[hybrid DFT (HSE06)] NbCoCuIn [F4̄3m, no. 216], Ru replacing Co (Ru_Co), site fraction 1/8 (remark: doubtful: it includes the strain energy of another functional's geometry): substitution energy E_sub = -0.75 eV